First-principles data

compound	symmetry	system	method	remark	result
Nb3CN2	R32	-	PBEsol	-	density of states N(E) averaged over approximately EF ± 0.4 eV 0.358 states/eV per atom
Au4In7Bi	P-43m	point defect Zn(In) (site 1 of 3), 1 out of 14	SG4	-	density of states N(E) averaged over approximately EF ± 0.4 eV 0.338 states/eV per atom
Hf2IrSi2	C2/m	point defect Al(Si), 1 out of 12	HSE06	-	density of states N(E) averaged over approximately EF ± 0.4 eV 0.254 states/eV per atom
Sr5InGa5	P-6m2	-	HISS	-	density of states N(E) averaged over approximately EF ± 0.4 eV 0.449 states/eV per atom
NpCo2Si2	I4/mmm	-	HSE06	not the ground state	density of states N(E) averaged over approximately EF ± 0.4 eV 0.338 states/eV per atom; spin polarisation in the vicinity of the Fermi level 31.47 %; largest local spin magnetic moment μ_spin 3.163 μB
HfTi2VSe8	-	Cl substituting for Se (next to 1 Hf and 2 Ti) in a sheet, 1 in 16	r²SCAN	-	density of states N(E) averaged over approximately EF ± 0.4 eV 0.268 states/eV per atom; spin polarisation in the vicinity of the Fermi level 70.50 %; total spin magnetic moment of the cell 3.306 μB; largest local spin magnetic moment μ_spin 1.597 μB
YCoRuGe2	I-4m2	-	PBEsol	-	density of states N(E) averaged over approximately EF ± 0.4 eV 0.511 states/eV per atom
A15 V3As	-	-	r²SCAN	-	density of states N(E) averaged over approximately EF ± 0.4 eV 0.689 states/eV per atom
W2Mo13	P-1	-	OFR2	-	density of states N(E) averaged over approximately EF ± 0.4 eV 0.624 states/eV per atom
IrZnGa4	I4/mcm	neutral point defect Va(Zn), 24-atom host supercell	r²SCAN	-	density of states N(E) averaged over approximately EF ± 0.4 eV 0.384 states/eV per atom
Ni3AgAl4	P4/mmm	neutral point defect Va(Ni) (site 2 of 2), 32-atom host supercell	r²SCAN+rVV10	-	density of states N(E) averaged over approximately EF ± 0.4 eV 0.331 states/eV per atom
Ag5In4	P-1	neutral point defect Va(In) (next to 9 Ag and 3 In), 36-atom host supercell	r²SCAN	-	density of states N(E) averaged over approximately EF ± 0.4 eV 0.320 states/eV per atom
Cr6AlP	Pm-3	-	LDA	-	density of states N(E) averaged over approximately EF ± 0.4 eV 0.698 states/eV per atom
Mg6IrBi2	P31m	neutral point defect Va(Mg) (8-fold site), 27-atom host supercell	HSE06	-	density of states N(E) averaged over approximately EF ± 0.4 eV 0.242 states/eV per atom
L12 VIr3	-	-	HISS	-	density of states N(E) averaged over approximately EF ± 0.4 eV 0.327 states/eV per atom
La3Mo2WN6	C2/m	-	SOGGA	-	density of states N(E) averaged over approximately EF ± 0.4 eV 0.334 states/eV per atom; enthalpy of mixing ΔH_mix from the P4/mmm end members LaMoN2 and LaWN2 -2.846 meV/atom
CrAl7	Fm-3m	neutral point defect N(i), 32-atom host supercell	HSE06	-	density of states N(E) averaged over approximately EF ± 0.4 eV 0.304 states/eV per atom; spin polarisation in the vicinity of the Fermi level -2.95 %; largest local spin magnetic moment μ_spin 3.569 μB
Sn2Si4CGe5	R3	point defect Sb(Sn) (next to 4 Ge), 25% Sb doping	r²SCAN+SOC	-	density of states N(E) averaged over approximately EF ± 0.4 eV 0.234 states/eV per atom
Nb3Ni	Pm-3n	point defect Cu(Ni), 1 out of 8	HSEsol	-	density of states N(E) averaged over approximately EF ± 0.4 eV 0.833 states/eV per atom
LaPdZnGe2	I-4m2	point defect In(Zn), 1 out of 5	optPBE-vdW	-	density of states N(E) averaged over approximately EF ± 0.4 eV 0.285 states/eV per atom
Ca2Ni4ZnP3	C222	point defect S(P) (5-fold site), 1 out of 9	optPBE-vdW	-	density of states N(E) averaged over approximately EF ± 0.4 eV 0.539 states/eV per atom
Co2HfSi2	I4/mmm	point defect Y(Hf), 1 out of 5	HSEsol	-	density of states N(E) averaged over approximately EF ± 0.4 eV 0.284 states/eV per atom
Nb5AsTe2	P1	middle dopant–dopant configuration	r²SCAN	-	density of states N(E) averaged over approximately EF ± 0.4 eV 0.576 states/eV per atom; energy change ΔE on forming the pair from isolated defects -0.556 eV
V6SiC3	P2_1/m	neutral point defect Va(V) (site 3 of 6), 40-atom host supercell	PBEsol	-	density of states N(E) averaged over approximately EF ± 0.4 eV 0.628 states/eV per atom